## CH₃OH* → CH₃O* + H* step on the (111) facet of Rh precovered with 1.3 hfac per nm², 1.57 nm² cell, hfac: hexafluoroacetylacetonate
rev-vdW-DF2 results
remark: not checked against measurements
reaction energy E_rxn, non-interacting separate adsorbates: 0.15 eV